{"compound": "Ti₂Ga₅", "space_group": "P4/mbm", "system": "(100) slab, 4.5-Å-thick slab", "method": "DFT (r2SCAN)", "WF [eV]": 3.87}
{"compound": "Mn₃Fe₄", "space_group": "R3m", "system": "(112̄0) slab, 4.9-Å-thick slab", "method": "DFT (r2SCAN)", "remark": "not the ground state", "WF [eV]": 3.92}
{"compound": "ordered Sn₀.₄Ge₀.₆", "space_group": "Cm", "method": "hybrid DFT (HSE06)", "density of electronic states g(E) within roughly 0.4 eV on either side of the Fermi level [states/eV per atom]": 0.032}
{"compound": "IrCo₉", "space_group": "P6̄m2", "system": "Co-site Pd (site 1 of 5), x_Pd = 11.1%", "method": "DFT (r2SCAN)", "density of electronic states g(E) within roughly 0.4 eV on either side of the Fermi level [states/eV per atom]": 0.848, "spin polarization near the Fermi level [%]": -57.54, "net spin magnetisation per cell [Bohr magnetons]": 15.44, "maximum site-projected spin moment [Bohr magnetons]": 2.070}
{"compound": "KMgSbCl6", "space_group": "P312", "method": "hybrid DFT (HSE06)", "atomic volume [Å³ per atom]": 30.4}
{"compound": "LuMn₂C₂", "space_group": "Fddd", "method": "DFT (PBEsol)", "atomic volume [Å³ per atom]": 10.9}
{"compound": "ordered Ge₀.₇₅Si₀.₂₅", "space_group": "Pmm2", "system": "(010) slab, slab thickness 13.0 Å, H-passivated", "method": "hybrid DFT (HSE06)", "conduction band minimum below the vacuum level [eV]": 3.56}
{"compound": "In2Ga3Al3Sb8", "space_group": "P1", "system": "Te substituting for Sb (site 6 of 8), 1 in 16", "method": "DFT (r2SCAN)", "lattice parameter a [Å]": 4.429, "lattice constant b [Å]": 7.699, "c lattice constant [Å]": 15.16, "⟨d⟩ from the doped site to its 4 NNs [Å]": 2.824, "change in average atomic volume [%]": 0.933}
{"compound": "In3GaAs3Sb", "space_group": "Pm", "system": "Cd substituting for In (next to 2 As and 2 Sb), 1 in 12", "method": "SevenNet-l3i5 (machine-learned potential)", "energy of substitution [eV]": 0.04}
{"compound": "Ag₄Zn₅", "space_group": "I4/mmm", "system": "(100) slab, 12.4-Å-thick slab", "method": "DFT (PBEsol)", "WF [eV]": 4.25}
{"compound": "AgCoF₄", "space_group": "Cmmm", "system": "Co-site Sn, sublattice concentration 1/4", "method": "DFT (PBEsol)", "remark": "not the ground state", "net spin magnetisation per cell [Bohr magnetons]": 11, "maximum site-projected spin moment [Bohr magnetons]": 2.884}
{"compound": "platinic oxide (PtO₂)", "space_group": "Pa3̄", "method": "SevenNet-l3i5 (machine-learned potential)", "E_form [eV/atom]": -0.41, "experiment": "PtO2 (phase not stated): formation enthalpy -133.3 kJ/mol"}
{"compound": "Co₂Pd₂Ni₅", "system": "(100)-oriented film, roughly 10 angstroms thick, using the ordered phase's crystallographic axes, outermost cobalt atoms replaced by platinum", "method": "DFT (r2SCAN)", "WF [eV]": 5.06}
{"compound": "La₃Si₂N₃O₄", "space_group": "I4̄m2", "system": "neutral H interstitial defect, 48-atom host supercell", "method": "DFT (r2SCAN)", "maximum atomic displacement in the host lattice [Å]": 0.234}
{"compound": "TiPd2Au4", "space_group": "C2/m", "system": "Mo substituting for Ti, 1 in 4", "method": "DFT (PBEsol)", "density of electronic states g(E) within roughly 0.4 eV on either side of the Fermi level [states/eV per atom]": 0.486}
{"compound": "MnAt₂", "space_group": "C2/m", "system": "neutral interstitial Mn, Mn-rich limit, 36-atom supercell", "method": "DFT (r2SCAN)", "remark": "doubtful: it includes the strain energy of another functional's geometry", "E_form [eV]": 2.47}
{"compound": "RhNi", "space_group": "I41/amd", "system": "neutral Ni vacancy, 36-atom cell", "method": "DFT (PBEsol)", "density of electronic states g(E) within roughly 0.4 eV on either side of the Fermi level [states/eV per atom]": 1.611}
{"compound": "Pb₃Sn₂S₄Se", "space_group": "Imm2", "system": "neutral interstitial Pb, 30-atom cell, μi = μi(pure element)", "method": "DFT (LDA)", "remark": "doubtful: it includes the strain energy of another functional's geometry", "E_form [eV]": 1.02}
{"compound": "ScCuGe", "space_group": "P31m", "system": "Ge-site Sn (next to 3 Cu and 6 Sc), sublattice concentration 1/9", "method": "rMS-RPBEl", "remark": "doubtful: it includes the strain energy of another functional's geometry", "energy of substitution [eV]": 0.82}
{"compound": "ordered Rb₀.₇₅K₀.₂₅Cl₂", "space_group": "P1", "method": "PET-MAD-S 1.6 (machine-learned potential)", "shear modulus (VRH average) [GPa]": 4.53, "Young's modulus (Voigt–Reuss–Hill average) [GPa]": 12.09, "highest zone-center phonon frequency of the computed cell [cm-1]": 389.3, "mixing energy relative to KCl₂ and RbCl₂ in the C2/m structure [meV atom⁻¹]": 3.002, "Hill-averaged Poisson ratio": 0.333, "polycrystalline longitudinal elastic wave velocity vl [km s⁻¹]": 2.813}
{"compound": "TiWB2", "space_group": "Amm2", "system": "neutral W-on-Ti antisite, 28-atom cell", "method": "hybrid DFT (HSE06)", "density of electronic states g(E) within roughly 0.4 eV on either side of the Fermi level [states/eV per atom]": 0.218}
{"compound": "Ba₃Pt₇Ga₂", "space_group": "C2/m", "system": "Pt-site Au (6-fold site), sublattice concentration 1/21", "method": "hybrid DFT (HSE06)", "remark": "doubtful: it includes the strain energy of another functional's geometry", "energy of substitution [eV]": 0.36}
{"compound": "Sc₂SbTe", "space_group": "R3̄m", "system": "(112̄0) slab, 8.2-Å-thick slab", "method": "DFT (PBEsol)", "density of electronic states g(E) within roughly 0.2 eV on either side of the Fermi level [states/eV per atom]": 0.721}
{"compound": "MnRhNiGa", "space_group": "F4̄3m", "system": "(110) slab, 4.2-Å-thick slab", "method": "DFT (r2SCAN)", "WF [eV]": 4.50}
{"compound": "Rb₂AuCl", "space_group": "R3̄m", "system": "Cl-site Br, sublattice concentration 1/7", "method": "DFT (LDA)", "energy of substitution [eV]": 0.28}
{"compound": "β-trisilicon tetranitride", "system": "Si-site Nb, x_Nb = 4.17%", "method": "r²SCAN-L", "net spin magnetisation per cell [Bohr magnetons]": 1}
{"compound": "CaZnAsH", "space_group": "R3̄m", "system": "(112̄0) slab, 8.2-Å-thick slab", "method": "r²SCAN+SOC", "remark": "doubtful: it includes the strain energy of another functional's geometry", "surface energy per unit area [J/m²]": 0.71}
{"compound": "BaAg2CuF8", "space_group": "I-4", "method": "DFT (r2SCAN)", "lattice parameter a [Å]": 5.966, "c lattice constant [Å]": 9.403}
{"compound": "ordered TlOCl₀.₅Br₀.₅", "space_group": "Pmm2", "system": "atomically thin sheet, 1L nanosheet", "method": "HSE06+D3", "remark": "doubtful", "conduction band minimum below the vacuum level [eV]": 6.13}
{"compound": "spinel ZnGa2O4", "space_group": "Fd-3m", "system": "Ti substituting for Zn, 1 in 4", "method": "DFT (PBEsol)", "energy of substitution [eV]": -0.41}
{"compound": "TaPt₂", "space_group": "Pnma", "system": "(001) slab, 17.0-Å-thick slab", "method": "hybrid DFT (HSE06)", "WF [eV]": 4.06}
{"compound": "CaPtP", "space_group": "P6̄m2", "system": "(112̄0) slab, 16.1-Å-thick slab", "method": "v2-sregTM", "density of electronic states g(E) within roughly 0.2 eV on either side of the Fermi level [states/eV per atom]": 0.496}